Simulation summary

formula  space group  case  functional  volume [Å³ per atom]
HfTaMoC3  No. 15  uniaxial strain ∥ [010]: -2%  PET-MAD-S 1.6 (machine-learned potential)  11